First-principles data

an SnS-type monolayer of SnGeSSe (Ge and Se above, Sn and S below), in a form with the polar displacement turned along the zigzag axis, on the polar form's lattice; DFT-LDA (remark: not checked against measurements); energy relative to the polar form: 12.86 meV per 4-atom cell
monolayer of SnS-type SiGeTe2 whose upper sublayer holds Si and Te and whose lower sublayer holds Ge and Te, in a form with no polar shift, on the polar form's lattice; DFT-LDA (remark: not checked against measurements; the gap closes, so it's sensitive to the k-mesh); energy relative to the polar form: 27.49 meV per 4-atom cell
an SnS-type monolayer of SnGeSeTe (Ge and Se above, Sn and Te below), in a form with the polar displacement turned along the zigzag axis, on the polar form's lattice; DFT-LDA (remark: not checked against measurements; the gap closes away from the polar form, so it's sensitive to the k-mesh); energy relative to the polar form: 106.61 meV per 4-atom cell
monolayer of SnS-type SnGeS2 whose upper sublayer holds Ge and S and whose lower sublayer holds Sn and S, in a form with the polar displacement along the diagonal, on its own relaxed lattice; DFT-LDA (remark: not checked against measurements); energy relative to the polar form: 16.14 meV per 4-atom cell
monolayer of SnS-type SiGeSe2 whose upper sublayer holds Si and Se and whose lower sublayer holds Ge and Se, second-lowest form kept from a search in a 2×2 cell, on the polar form's lattice, space group P1; r2SCAN+rVV10 (remark: not checked against measurements; the gap closes away from the polar form, so it's sensitive to the k-mesh; only roughly relaxed, and may have returned to the polar or another known form); energy relative to the polar form: -5.00 meV per 4-atom cell
an SnS-type monolayer of PbGeS2 (Ge and S above, Pb and S below), in a form with the polar displacement along the diagonal, on its own relaxed lattice; r2SCAN+rVV10 (remark: not checked against measurements); energy relative to the polar form: 43.31 meV per 4-atom cell
single-layer SnTe with the SnS-type structure, at +2% strain along the zigzag axis with the other axis held, in a form that is relaxed from a start with the two planes slid opposite ways, and the metals close together between the chalcogens, on the polar form's lattice; DFT (PBEsol) (remark: not checked against measurements; the gap closes, so it's sensitive to the k-mesh; it has no polar well); energy relative to the polar form: 290.50 meV per 4-atom cell
single-layer SnS with the SnS structure, at +1% biaxial strain, in a form that is relaxed from a start with the two planes slid opposite ways, and the metals close together between the chalcogens, on the polar form's lattice; r2SCAN+rVV10 (remark: not checked against measurements); energy relative to the polar form: 366.41 meV per 4-atom cell
an SnS-type monolayer of Ge2STe (Ge and S above, Ge and Te below), in a form with the polar displacement along the diagonal, on its own relaxed lattice; r2SCAN meta-GGA (remark: not checked against measurements; the gap closes away from the polar form, so it's sensitive to the k-mesh); energy relative to the polar form: 97.31 meV per 4-atom cell
monolayer of SnS-type PbSnS2 whose upper sublayer holds Sn and S and whose lower sublayer holds Pb and S, in a form with the polar displacement turned along the zigzag axis, on the polar form's lattice; r2SCAN meta-GGA (remark: not checked against measurements); energy relative to the polar form: 42.57 meV per 4-atom cell